According to HSE06 on r²SCAN geometries, an O atom (bonded to 2 Ga and 1 Zn; 3.80 Å from the defect) at interstitial H (charge +1; as a hydroxyl; nearest metals Zn at 2.4 Å, In at 2.6 Å, In at 2.7 Å, In at 2.8 Å and In at 2.8 Å) in amorphous InGaZnO4 (cooled at 3 K/ps) (remark: such values missed their lab check; a learned potential made the glass; the sign means little, as η is near 1) has a ¹⁷O quadrupole coupling C_Q (eQV_zz/h) of 2.70 MHz.